Task: estimate the r2SCAN+rVV10 result for InTa2S4 (R-3m) (wavelength: 633, thickness: 10).
Answer: C* value in CIELAB colour space 10, solar absorptance αs (flat surface) 58 %, visible light transmittance of a 10 nm thick film 67 % and energy width of the hyperbolic regime 0.53 eV

Task: estimate the r²SCAN result for KGeTaO₅ (#15).
Answer: calculated minimum direct band gap 3.98 eV